Calculated properties

LAK on r2SCAN geometries run on amorphous 1:3:6 indium-gallium-zinc oxide, O atom (bonded to 4 Zn; 3.52 Å from the defect) at interstitial H (charge -1; as a hydroxyl; nearest metals Zn at 2.4 Å, Zn at 2.5 Å, Zn at 2.6 Å, Ga at 2.6 Å and Zn at 3.0 Å) (remark: such values missed their lab check; a learned potential made the glass; metals trap two of the electrons, and in HSE06 such forms are almost never as stable as charge +1; includes a lasting rearrangement of the glass) finished: ¹⁷O quadrupole coupling constant (C_Q) = -2.17 MHz